DFT results

## A-type La2O3, V(O), oxygen site having 4 lanthanum neighbours, mean distance 2.39 Å, excess of spin-up over spin-down worth 1 μB at charge -1 and 2 μB at charge -2, charge -1 relaxed to a metastable form
DD-r2SCAN results
remark: one charge is never the lowest (negative U); the spin is unsure
E(-/2-) - E_VBM: 5.25 eV
E_CBM - E(-/2-): 0.78 eV

## a-SiO2, one HCl molecule, at the bottleneck of one simulation cell, within a ring of 9 Si and 9 O, centered 2.05 Å from the nearest atom of the unperturbed glass, shortest contact H···O 1.70 Å
r2SCAN+rVV10 results
remark: not checked against measurements; a learned potential made the glass
activation energy of permeability (peak of the lowest-barrier path across the glass, gas-phase reference): 1.25 eV
diffusion barrier (highest point on the lowest-barrier path through the glass, relative to the lowest-energy site): 1.71 eV
zero-point contribution to the permeation barrier: 0.07 eV

## perovskite superlattice with SrTiO3 and BaTiO3 layered parallel to the (001) plane, 2 and 2 cation planes in turn, stress-free, space group Cm, pseudocubic axes a ≤ b, single domain at 0 K and fixed strain
r2SCAN+rVV10 with PBEsol's Born charges and ε∞ results
remark: this method missed its lab check; functionals disagree over twofold along one direction; the cell is polar, so this may be a frozen ferroelectric's response; omits the quantum motion that keeps real SrTiO3 non-polar
mean zero-frequency dielectric permittivity ε(0): 104
static permittivity ε⊥ perpendicular to the layers: 72.7
static dielectric constant along a: 120
static dielectric tensor component εbb: 120
static permittivity parallel to the c axis: 72.6

## amorphous Ga2O3, Ga atom (bonded to 4 O; 3.49 Å from the defect) at an O vacancy (charge 0; the missing O was bonded to 3 Ga; nearest metals Ga at 1.5 Å, Ga at 1.6 Å, Ga at 2.2 Å, Ga at 3.4 Å and Ga at 3.5 Å)
HSE06 on r2SCAN geometries results
remark: such values missed their lab check; a learned potential made the glass; the sign means little, as η is near 1
quadrupole interaction constant C_Q of the ⁷¹Ga nucleus: 13.5 MHz

## clean TiSi2(001) with the C54 structure, reaction HfCp2Me2 → Hf(C5H5)Me2* + C5H5* (HfCp2Me2 = bis(cyclopentadienyl)dimethylhafnium), lateral cell area 1.57 nm², under 10 Pa of gas
transition-state theory on optB88-vdW//r2SCAN+rVV10 results
remark: r2SCAN+rVV10 missed its lab check on sticking probabilities; a lower, reacted state exists; other bonds change too; the saddle may be that of another motion; the slab has a lower form
activation energy of the reaction from the adsorbed state, from the local Arrhenius slope at 250 °C: 0.32 eV
log10(k/s⁻¹) from the adsorbed state at 250 °C: 7.7
log10(k_−1/s⁻¹) for the reverse step at 250 °C: -0.6
log10 of the forward rate per site in s⁻¹ at 250 °C, ignoring the reverse reaction: 4.1

## GaN (wurtzite), Sc content 41.7% of all cation sites, Sc in alternate (0001) layers only, Ga28Sc20N48 cell at zero stress, uniform ferroelectric switching through the h-BN-like structure
HSE06 on r2SCAN+rVV10 geometries results
remark: not checked against measurements
transition-state energy for polarization switching, relative to the initial polar state: 160.3 meV per formula unit

## gaseous SiF3Br, name: bromotrifluorosilane
B2GP-PLYP-D3(BJ)//ωB97X-D3(BJ) results
VIE: 12.08 eV
adiabatic ionization potential: 11.49 eV

## H/Si(100)-(2×1) (1 ML, one H per dimer atom), surface Si atom (bonded to H and 2 Si, and to C of the adsorbate; 0.1 Å above the adsorbate-free surface's top heavy atom; one of 2 alike) beside reacted 3-hexyne (inserted into a surface Si-Si bond), at a coverage of 0.85/nm²
r2SCAN ΔSCF on r2SCAN+rVV10 geometries results
remark: other products may be lower
Si 2p3/2 BE (vs. E_vac of the adsorbate-free surface, one-point calibration to experiment): 104.23 eV
Si 2p3/2 BE shift from the substrate signal: 0.38 eV
Si 2p3/2 initial-state shift vs. the substrate line: -0.08 eV
final-state relaxation term in BE(Si 2p3/2) − BE(substrate Si 2p3/2): 0.46 eV

## missing W atom in amorphous WN, mean of the per-site values
PBEsol on r2SCAN geometries results
remark: not checked against measurements; a learned potential made the glass; sites were chosen for an easy hop of the host's atom
barrier for a nearby tungsten atom to jump into the vacant site: 1.20 eV

## wet-chemical oxidation of the Si-H bond in a Si(SiH3)2F-H cluster representing silicon by aqueous HO2⁻, reactants plus 3 explicit H2O, etchant conc. 1 M, multistep oxidative route
ωB97M-V/C-PCM//B3LYP-D4 results
remark: this method missed its lab check; probably too high, as this functional overestimates saddles with a long O-O bond
Δ‡G at 25 °C (greatest increase from the reactants or any preceding local minimum): 74.3 kJ mol⁻¹
log10 of the Eyring rate constant per bond (s⁻¹) at 25 °C and 1 M etchant: -0.2

## gas-phase dissociative ionization e⁻ + ZnMe(SMe) → ZnMe + SMe⁺ + 2 e⁻
r2SCAN-D4//ωB97X-D3(BJ) results
remark: not checked against measurements
Eth (thermochemical, 0 K): 12.38 eV

## a-C:H network whose H atomic fraction is 36% (represented by C96H54), one H2O molecule, at the bottleneck of one cell, ring of 24 C atoms, centered 1.65 Å from the nearest atom of the unperturbed glass, shortest H–C distance 1.77 Å
r2SCAN+rVV10 results
remark: the glass is a bond-switching model; for the intact gas, which may also react with the glass
jump length across the barrier: 4.6 Å
maximum net host-atom displacement Δr_max for the jump: 0.2 Å
diffusion barrier of that individual hop from its less stable site, with coarser settings: 0.84 eV
hopping barrier for that one jump from its deeper minimum, using coarser settings: 1.18 eV